r²SCAN+D3(BJ) gives K$_{2}$ThCu$_{2}$S$_{4}$ (C2/m, #12) (+1.5% biaxial strain in the (100) plane) an average electronic part of the relative permittivity of 5.256 and a polarization-averaged long-wavelength refractive index of 2.293. r²SCAN+D4 predicts that KRbCaZn2Se4 (Cm) has an average electronic part of the relative permittivity of 4.574 and a polarization-averaged long-wavelength refractive index of 2.139. PBEsol predicts that Cs$_{2}$Au$_{2}$HfSe$_{3}$S (P1, #1) (remark: doubtful) has an average electronic part of the relative permittivity of 6.415 and a polarization-averaged long-wavelength refractive index of 2.533. PBEsol predicts that K3InBr4 (I4/mmm) (+2.4% biaxial strain in the (001) plane) has an average electronic part of the relative permittivity of 3.398 and a polarization-averaged long-wavelength refractive index of 1.843. PBEsol predicts that CdZnSnSe$_{4}$ (I$\bar{4}$, #82) (+2% biaxial strain in the (001) plane, other dimensions held) (remark: doubtful) has an average electronic part of the relative permittivity of 8.512 and a polarization-averaged long-wavelength refractive index of 2.918. r²SCAN+D3(BJ)-ATM predicts that SrCaSn$_{3}$O$_{8}$ (Cm, #8) has an average electronic part of the relative permittivity of 3.434 and a polarization-averaged long-wavelength refractive index of 1.853. PBEsol predicts that Na$_{2}$Al$_{2}$SeS$_{3}$ (P1, #1) has an average electronic part of the relative permittivity of 4.477 and a polarization-averaged long-wavelength refractive index of 2.116. SG4 predicts that La2Cl3I3 (P-6) has an average electronic part of the relative permittivity of 5.061, a polarization-averaged long-wavelength refractive index of 2.250 and a birefringence (n$_{e}$ − n$_{o}$) of 0.055. PBEsol gives Ca2InSbO6 (C2/m) (-0.8% biaxial strain in the (100) plane) an average electronic part of the relative permittivity of 4.302 and a polarization-averaged long-wavelength refractive index of 2.074. r²SCAN+D4 gives Ca$_{2}$CdZnSe$_{4}$ (R3m, #160) an average electronic part of the relative permittivity of 5.011 and a polarization-averaged long-wavelength refractive index of 2.239. r²SCAN+D3(BJ) predicts that MgCd2ZnSe4 (Pm) has an average electronic part of the relative permittivity of 5.725 and a polarization-averaged long-wavelength refractive index of 2.393. PBEsol predicts that CaCdSn$_{2}$P$_{4}$ (I$\bar{4}$, #82) (remark: doubtful) has an average electronic part of the relative permittivity of 10.61 and a polarization-averaged long-wavelength refractive index of 3.257. SOGGA11 predicts that BaSrSi8O18 (P312) has an average electronic part of the relative permittivity of 2.721, a polarization-averaged long-wavelength refractive index of 1.649 and a birefringence (n$_{e}$ − n$_{o}$) of -0.024. r²SCAN+D3(BJ) gives Hf$_{3}$GeO$_{8}$ (I$\bar{4}$2m, #121) an average electronic part of the relative permittivity of 4.519, a polarization-averaged long-wavelength refractive index of 2.126 and a birefringence (n$_{e}$ − n$_{o}$) of -0.076. PBEsol predicts that Ga$_{6}$P$_{3}$As$_{2}$Sb (Pmm2, #25) (remark: doubtful) has an average electronic part of the relative permittivity of 13.09, an orientation-averaged phonon thermal conductivity at 300 K of 21.02 W/m·K, a direction-averaged lattice contribution to the thermal conductivity at 300 K with every element isotopically pure of 21.49 W/m·K and a polarization-averaged long-wavelength refractive index of 3.618. PBEsol gives Li$_{2}$SrBr$_{4}$ (C2/m, #12) an average electronic part of the relative permittivity of 2.941 and a polarization-averaged long-wavelength refractive index of 1.715.